First-principles data

Formula  Symmetry  System  Functional  Calculated direct gap E_g,dir [eV]
CsLiSO  #156  -  HSE06@PBE  2.110
SiGe  #8  +1.6% biaxial strain in (001), no Poisson relaxation  HSE06@PBE  1.046
BaSrHfTiO6  #216  (110)-plane biaxial strain: +3.6%  GGA-PBE  2.324
potassium gold bromide KAuBr2  #164  constrained to the KTlBr2 lattice  GGA-PBE  0.823